DFT results

Within G0W0 from HSE06, KNaO in P4/nmm (start: HSE06) is found to have a least direct gap by G0W0 from HSE06 of 5.38 eV and an excess of the least direct gap over the band gap by G0W0 from HSE06 of 0.13 eV.
Within G0W0 from HSE06, ordered Cs0.5K0.5H in P6_3/mmc (start: HSE06) is found to have a least direct gap by G0W0 from HSE06 of 5.29 eV and an excess of the least direct gap over the band gap by G0W0 from HSE06 of 0.00 eV.
Ba7O2(O2)5 in I4/mmm was studied in G0W0 from HSE06, where its least direct gap by G0W0 from HSE06 equals 4.24 eV and its excess of the least direct gap over the band gap by G0W0 from HSE06 equals 0.28 eV.
Rb3SbO2Cl4 in P4/mbm (start: HSE06) was studied in G0W0 from HSE06, where its least direct gap by G0W0 from HSE06 equals 3.93 eV and its excess of the least direct gap over the band gap by G0W0 from HSE06 equals 0.07 eV.
Within G0W0 from HSE06, HgSc2Se4 in Fd-3m (start: HSE06) is found to have a least direct gap by G0W0 from HSE06 of 1.07 eV and an excess of the least direct gap over the band gap by G0W0 from HSE06 of 0.00 eV.
Ba2BeH6 in P3m1 (start: HSE06) was studied in G0W0 from HSE06, where its least direct gap by G0W0 from HSE06 equals 5.16 eV and its excess of the least direct gap over the band gap by G0W0 from HSE06 equals 0.47 eV.
Within G0W0 from HSE06, CsKZnTe2 in I4mm (start: HSE06) is found to have a least direct gap by G0W0 from HSE06 of 3.82 eV and an excess of the least direct gap over the band gap by G0W0 from HSE06 of 0.11 eV.
Ca3AsCl3 in Pm-3m was studied in G0W0 from HSE06, where its least direct gap by G0W0 from HSE06 equals 4.10 eV and its excess of the least direct gap over the band gap by G0W0 from HSE06 equals 0.00 eV.
Within G0W0 from HSE06, Na3NCl6 in P-1 (start: HSE06) is found to have a least direct gap by G0W0 from HSE06 of 6.55 eV and an excess of the least direct gap over the band gap by G0W0 from HSE06 of 0.02 eV.
Within G0W0 from HSE06, Rb2Au2ZnAs2 in C2/m (start: HSE06) is found to have a least direct gap by G0W0 from HSE06 of 3.01 eV and an excess of the least direct gap over the band gap by G0W0 from HSE06 of 0.02 eV.
Within G0W0 from HSE06, RuGa3 in P4_2/mnm (start: HSE06) is found to have a least direct gap by G0W0 from HSE06 of 1.20 eV and an excess of the least direct gap over the band gap by G0W0 from HSE06 of 0.44 eV.
Within G0W0 from HSE06, Cs3Au3As2 in R-3m (start: HSE06) is found to have a least direct gap by G0W0 from HSE06 of 2.37 eV and an excess of the least direct gap over the band gap by G0W0 from HSE06 of 0.00 eV.
Within G0W0 from HSE06, RbBiClF6 in Cm (start: HSE06) is found to have a least direct gap by G0W0 from HSE06 of 6.31 eV and an excess of the least direct gap over the band gap by G0W0 from HSE06 of 0.00 eV.
Within G0W0 from HSE06, Cs2H17 in Pmm2 is found to have a least direct gap by G0W0 from HSE06 of 5.75 eV and an excess of the least direct gap over the band gap by G0W0 from HSE06 of 0.00 eV.
Within G0W0 from HSE06, Rb2OsO2Br4 in I4/mmm is found to have a least direct gap by G0W0 from HSE06 of 4.27 eV and an excess of the least direct gap over the band gap by G0W0 from HSE06 of 0.00 eV.
Within G0W0 from HSE06, Au3P3H4 in C2/c (start: HSE06) is found to have a least direct gap by G0W0 from HSE06 of 4.21 eV and an excess of the least direct gap over the band gap by G0W0 from HSE06 of 0.37 eV.